Simulation summary

Compound & Case & Functional & Closest approach of the molecule's O to any surface Ti atom [Å] & Closest approach of the molecule's H to any surface N atom [Å] & Largest relative O–H bond length change (elongation) in the adsorbed molecule [%] & net Bader charge of the adsorbed molecule [e] \\
\hline
bare TiN(100) & H2O adsorbed on a full inhibitor layer of aniline (bound by aniline → C6H6N* + ½ H2; 4.5 per nm²), 1.78 nm² cell & r²SCAN+rVV10 & 2.11 & 1.73 & 4 & -0.02 \\